[PBE] Al3P2As(010) surface (Imm2, no. 44), 17.8 Å thick: ⟨d_NN⟩ = 2.385 angstrom, extent of the slab's atomic coordinates along the surface normal = 16.17 angstrom, smallest interatomic separation = 2.344 angstrom